| formula | symmetry | case | method | density of states within about 0.4 eV of the Fermi energy [states/eV per atom] | spin polarization near E<sub>F</sub> [%] | net spin magnetization integrated over the cell [μB] | maximum local spin moment [μB] |
|---|---|---|---|---|---|---|---|
| Mn<sub>2</sub>FePt<sub>2</sub>Ni<sub>7</sub> | Cmmm, No. 65 | neutral Ni on the Mn site, simulation box of 24 atoms | r2SCAN | 0.658 | -48.05 | 29.92 | 3.800 |